| compound | case | functional | remark | result |
|---|---|---|---|---|
| layer of atomic fluorine adsorbed on silicon-terminated C49-TiSi₂(021) (cell axes ordered a < c < b) | cell cross-section 1.36 nm^2 | RPBE//rev-vdW-DF2 | not checked against measurements; the surface itself rearranges; lies above a mixture of thinner and denser layers in rev-vdW-DF2 | mean formation energy per adsorbate (7.4 per nm², against F2(g)) -3.71 eV |
| an adlayer of SiH on Mo(110) | 1.12 nm² cell | RPBE//rev-vdW-DF2 | - | mean formation energy per adsorbate (14.3 per nm², against SiH4(g) and H2(g)) -0.64 eV |
| layer of adsorbed (CH₃)₃CN on Si-terminated hexagonal MoSi₂(101̄1) | cell cross-section 1.07 nm^2 | RPBE//rev-vdW-DF2 | not checked against measurements; the surface itself rearranges; a forced packing, past saturation | mean formation energy per adsorbate (4.7 per nm², against CH4(g), NH3(g) and H2(g)) 5.08 eV |
| cyclopentadienyl (Cp) adlayer on Ru(101̄5) | cell cross-section 1.69 nm^2 | rev-vdW-DF2 | not checked against measurements; a forced packing, past saturation | mean formation energy per adsorbate (4.7 per nm², against CH4(g) and H2(g)) 4.84 eV |